We ran HSE06 (partly with r2SCAN force constants) + T-matrix and Boltzmann transport on O_Ge in Ge (charge -1, 1 unpaired electron, O relaxed off the site, like an interstitial beside a vacancy, no free-carrier scattering) (remark: the same calculation in r2SCAN missed its lab check on dopants that give free carriers; leaves out scattering by the defect's spin or reorientation; from a small supercell, whose images affect the defect strongly; rough, as an atom is too loosely held to be harmonic) and found that its defect concentration giving ΔκL/κL,0 = −10% at 300 K is 3.4e+18 cm⁻³ and its defect concentration giving ΔκL/κL,0 = −50% at 300 K is 5.5e+19 cm⁻³.
When O on C's site in C [Fd-3m] (charge +1, 1 unpaired electron, no free-carrier scattering) is calculated with r2SCAN + T-matrix and Boltzmann transport (remark: this method missed its lab check on dopants that give free carriers; leaves out scattering by the defect's spin or reorientation), the defect concentration giving ΔκL/κL,0 = −10% at 300 K is 2.7e+18 cm⁻³ and the defect concentration giving ΔκL/κL,0 = −50% at 300 K is 4.2e+19 cm⁻³.
When B on Hf's site in monoclinic HfO2 [P21/c] (charge -1, B relaxed off the site, like an interstitial beside a vacancy, no free-carrier scattering, averaged over directions) is calculated with r2SCAN + T-matrix and Boltzmann transport (remark: this method missed its lab check on dopants that give free carriers; the defect's scattering is probably a little low; the host's anharmonic force constants fit less well than usual), the defect concentration giving ΔκL/κL,0 = −10% at 300 K is 3e+19 cm⁻³ and the defect concentration giving ΔκL/κL,0 = −50% at 300 K is 4.2e+20 cm⁻³.
When Be on In's site in zinc-blende InP [F-43m] (charge -1, no free-carrier scattering) is calculated with r2SCAN + T-matrix and Boltzmann transport (remark: this method missed its lab check on dopants that give free carriers; the defect's scattering is probably a little low), the defect concentration giving ΔκL/κL,0 = −10% at 300 K is 6.2e+18 cm⁻³ and the defect concentration giving ΔκL/κL,0 = −50% at 300 K is 8.4e+19 cm⁻³.
When Mo_C in 4H-SiC (4H polytype, hexagonal (h) C site, charge +2, Mo relaxed off the site, like an interstitial beside a vacancy, no free-carrier scattering, averaged over directions) is calculated with r2SCAN + T-matrix and Boltzmann transport (remark: this method missed its lab check on dopants that give free carriers; the defect's scattering is probably a little low), the defect concentration giving ΔκL/κL,0 = −10% at 300 K is 1.7e+18 cm⁻³ and the defect concentration giving ΔκL/κL,0 = −50% at 300 K is 2.4e+19 cm⁻³.
We ran HSE06 (partly with r2SCAN force constants) + T-matrix and Boltzmann transport on As on Si's site in diamond cubic Si [Fd-3m] (charge +1, no free-carrier scattering) (remark: the same calculation in r2SCAN missed its lab check on dopants that give free carriers) and found that its defect concentration giving ΔκL/κL,0 = −10% at 300 K is 1.1e+19 cm⁻³ and its defect concentration giving ΔκL/κL,0 = −50% at 300 K is 1.9e+20 cm⁻³.
We ran PBEsol (partly with r2SCAN force constants) + T-matrix and Boltzmann transport on Si_i in zinc-blende BP (neutral) (remark: the same calculation in r2SCAN missed its lab check; from a small supercell, whose images affect the defect strongly) and found that its defect concentration giving ΔκL/κL,0 = −10% at 300 K is 1.8e+18 cm⁻³ and its defect concentration giving ΔκL/κL,0 = −50% at 300 K is 3.5e+19 cm⁻³.
We ran PBEsol (partly with r2SCAN force constants) + T-matrix and Boltzmann transport on Ge_Al in AlAs (charge +1, no free-carrier scattering) (remark: the same calculation in r2SCAN missed its lab check on dopants that give free carriers; the defect's scattering is probably a little low) and found that its defect concentration giving ΔκL/κL,0 = −10% at 300 K is 2.1e+19 cm⁻³ and its defect concentration giving ΔκL/κL,0 = −50% at 300 K is 2.8e+20 cm⁻³.
When La_Al in alpha-Al2O3 [R-3c, No. 167] (neutral, La relaxed off the site, averaged over directions) is calculated with r2SCAN + T-matrix and Boltzmann transport (remark: this method missed its lab check; may not be converged in the phonon mesh), the defect concentration giving ΔκL/κL,0 = −10% at 300 K is 1.5e+19 cm⁻³ and the defect concentration giving ΔκL/κL,0 = −50% at 300 K is 2.6e+20 cm⁻³.
When Er_Si in β-Si3N4 (charge -1, no free-carrier scattering, averaged over directions) is calculated with HSE06 (partly with r2SCAN force constants) + T-matrix and Boltzmann transport (remark: the same calculation in r2SCAN missed its lab check on dopants that give free carriers; the defect's scattering is probably a little low; this method makes the pure crystal's conductivity far too high; a defect's relative effect may be much too large), the defect concentration giving ΔκL/κL,0 = −10% at 300 K is 1.3e+18 cm⁻³ and the defect concentration giving ΔκL/κL,0 = −50% at 300 K is 2.1e+19 cm⁻³.
We ran r2SCAN + T-matrix and Boltzmann transport on C_Mg in MgO (charge -2, 2 unpaired electrons, C relaxed off the site, like an interstitial beside a vacancy, no free-carrier scattering) (remark: this method missed its lab check on dopants that give free carriers; the defect's scattering is probably a little low; leaves out scattering by the defect's spin or reorientation) and found that its defect concentration giving ΔκL/κL,0 = −10% at 300 K is 1.3e+19 cm⁻³ and its defect concentration giving ΔκL/κL,0 = −50% at 300 K is 1.6e+20 cm⁻³.
When the In vacancy in bixbyite In2O3 [Ia-3, No. 206] (S6-symmetric In site, charge -3, no free-carrier scattering) is calculated with PBEsol (partly with r2SCAN force constants) + T-matrix and Boltzmann transport (remark: the same calculation in r2SCAN missed its lab check on dopants that give free carriers; the defect's scattering is probably a little low; a lower structure may have been missed; this charge state may not be the stable one), the defect concentration giving ΔκL/κL,0 = −10% at 300 K is 1.9e+19 cm⁻³ and the defect concentration giving ΔκL/κL,0 = −50% at 300 K is 2.9e+20 cm⁻³.